DFT results

Q: What does PBEsol give for TiHf4AlC2 (P-6m2)?
A: The density of states within about 0.2 eV of the Fermi level is 0.401 states/eV per atom, the shear modulus (Hill average) is 96.87 GPa, the Young's modulus (Hill average) is 236.3 GPa, the elastic constant C11 is 284.8 GPa, the elastic constant C12 is 88.82 GPa and the elastic constant C13 is 64.74 GPa.

Task: estimate the r²SCAN result for Co2Si (dicobalt silicide) (P-62m).
Answer: density of states within about 0.2 eV of the Fermi level 0.224 states/eV per atom, spin polarisation near the Fermi level -0.32 % and largest spin moment on one atom 1.405 μB

Task: estimate the r²SCAN+SOC result for TiGeSi (C2/c).
Answer: density of states within about 0.2 eV of the Fermi level 0.346 states/eV per atom

Task: estimate the LDA (VWN) result for ZrSi2-type hafnium disilicide (+1% biaxial strain in the (010) plane).
Answer: density of states within about 0.2 eV of the Fermi level 0.259 states/eV per atom